Simulation summary

MACE-MPA-0 (machine-learned potential) gives Fe2Pd4Ni5 (space group C2/m) an energy of formation of -0.03 eV/atom.

LDA gives a (101) slab of CaRuP (space group P4/nmm, #129) (thickness t = 10.4 Å) (remark: doubtful: the cells may differ in a second way, such as a distortion that only some of them made, so their differences needn't come from the stated change) a work function of 3.44 eV.

PBEsol gives a Cd<sub>Nb</sub> center in β-diniobium carbide (1 of 18 replaced) a density of states within about 0.4 eV of the Fermi level of 0.497 states/eV per atom.

PBEsol+D3(BJ) predicts that As substituting for Te (site 1 of 4) in Cd3STe2 (space group P1) (1 in 8) (remark: doubtful: it includes the strain energy of another functional's geometry) has a substitution energy of 1.06 eV.